Computed values

tetragonal (P42/nmc) HfO2 co-doped with Al on 6.25% and Sc on 6.25% of the cation sites, with compensating vacancies on 3.12% of the O sites, no applied stress, one SQS realization with cell contents Hf28Al2Sc2O62 / r2SCAN+rVV10 (remark: the tetragonal cell is distorted, and is tetragonal only on average) / O effective coordination number: 3.2 / d_mean(O), bond length: 2.100 angstrom
the gas-phase dissociative electron attachment e⁻ + Sn(SMe)4 → Sn(SMe)3⁻ + SMe / r2SCAN-D4//ωB97X-D3(BJ) (remark: not checked against measurements) / thermochemical threshold at 0 K: -0.17 eV
dissociation step *CH2C → *CH2 + *C on the (321) facet of Mo / rev-vdW-DF2 (remark: this method missed its lab check) / activation energy (E_a) relative to the adsorbed reactant state: 1.14 eV
wurtzite CoO(0001) with 5.7 bridging OH per nm² (a model of cobalt's native oxide), reaction MoCl5 → MoCl5* (between the inhibitors) at a full inhibitor layer of aniline (bound by aniline + OH* → C6H6N* + H2O; 3.6 per nm²), 1.40 nm² cell / optB88-vdW//r2SCAN+rVV10 (remark: not checked against measurements; its electronic state is in doubt; the adsorbed precursor is ionized, so this holds only at about one per cell; the top may be a constrained point on the way into the layer; this method nearly closes the oxide's gap) / ΔE‡ (from the adsorbed state): 0.58 eV
hexagonal GaN, H-N pair (H_i–N_i), lowest-energy configuration for each charge state / DD-r2SCAN (remark: the pair may not be bound; not checked against measurements) / P_min (q = +2, E_F at VBM), lowest principal value of the elastic dipole tensor P_ij (P > 0 for expansion): 13.9 eV / intermediate principal value of the force dipole tensor (elastic dipole, positive for dilation of the crystal) in the +2 charge state, E_F at the valence band top: 18.5 eV / largest eigenvalue of the defect force-dipole tensor at charge +2, with the Fermi level at the valence band edge (positive when the defect expands the lattice): 28.8 eV
amorphous SiO2 with a surface OH concentration of 4.1 per nm², reaction O-H* + O-SiH2(NEt2)* → (O)2SiH2* + HNEt2 (later ligand exchange; following O-H* + SiH2(NEt2)2 → O-SiH2(NEt2)* + HNEt2; the grafted Si is bonded to one O of the surface), 1.45 nm² slab cell / r2SCAN+rVV10 (remark: one patch of a glass that a learned potential made) / d(H–N) at the TS (bond formed): 1.07 angstrom / d(Si–O) at the TS (bond formed): 2.52 angstrom / TS bond length of the O–H bond that is cleaved: 1.54 angstrom / TS bond length of the Si–N bond that is cleaved: 1.84 angstrom / ν_i(TS), lower bound: 130 cm^-1
amorphous oxide with a metal composition of In:Ga:Zn = 4:2:3, O atom (bonded to 2 In and 1 Zn; 2.98 Å from the defect) at an O vacancy (charge 0; the missing O was bonded to 3 In and 1 Zn; nearest metals In at 1.8 Å, Zn at 1.8 Å, In at 2.5 Å, In at 3.1 Å and Zn at 3.6 Å) / r2SCAN (remark: such values missed their lab check; a learned potential made the glass; the sign means little, as η is near 1) / NQCC C_Q for ¹⁷O: -3.24 MHz / quadrupole asymmetry parameter η: 0.97
ZrO2:Mn (Pca2₁, 3.12% cation-site substitution, 1.56% of O sites vacant for charge balance), no applied stress, random alloy modelled by one Zr31MnO63 SQS, single-domain, axis convention: 1 the longest axis, 3 parallel to P on the fluorite-referenced branch / PBEsol (remark: not checked against measurements) / stiffness tensor element c44: 75 GPa / stiffness tensor element c55: 76 GPa / stiffness tensor element c66: 110 GPa
gaseous Ni(C2Me2)(CO)3⁺, doublet, cation of: (2-butyne)tricarbonylnickel / ωB97X-D3(BJ) / energy of zero-point vibrations: 2.972 eV
CH3C(CH2)CH3 on the (0001) surface of ruthenium / detailed balance with unit sticking on r2SCAN+rVV10//rev-vdW-DF2 (remark: the same calculation in rev-vdW-DF2 missed its lab check on binding energies) / log10 of the thermal desorption rate constant k_des in s⁻¹ at 200 °C: -1.7 / log10 of the thermal desorption rate constant k_des in s⁻¹ at 300 °C: 1.7 / log10 of the thermal desorption rate constant k_des in s⁻¹ at 400 °C: 4.0
gas-phase reaction Pt(MeCp)(CH3)3 → Pt(CH3)2 + cyclo[C(CH3)CHCH(CH3)CHCH] / optB88-vdW//PBE0-D3(BJ) (remark: the same calculation in ωB97M-V missed its lab check on main-group barriers) / ΔH‡_298 (single step): 179.5 kJ mol⁻¹
non-crystalline Si3N4 with 4.3 surface NH2 and 4.3 surface NH per square nanometer, reaction Ru(PhEt)(Et-chd) → Ru(PhEt)* + Et-chd (Ru(PhEt)(Et-chd) = (1-ethyl-1,4-cyclohexadiene)(ethylbenzene)ruthenium) at a full inhibitor layer of acetic acid (bound by AcOH + NH2* → C2H3O2* + NH3; 4.3 per nm²), less one molecule per cell,, 1.16 nm² periodic slab, gas held at 10 Pa / transition-state theory on HSE06-D3(BJ)//r2SCAN+rVV10 (remark: not checked against measurements; crowded by its periodic images; from a constrained structure, not a true saddle; its edge-sharing tetrahedra may be unusually reactive; one patch of a glass that a learned potential made; the separated products may be too high; the slab has a lower form; with estimated vibrations) / base-10 logarithm of the per-site net rate in s⁻¹ at 150 °C, assuming no competing reactions: -16.4 / base-10 logarithm of the per-site net rate in s⁻¹ at 250 °C, assuming no competing reactions: -12.3 / base-10 logarithm of the per-site net rate in s⁻¹ at 350 °C, assuming no competing reactions: -9.5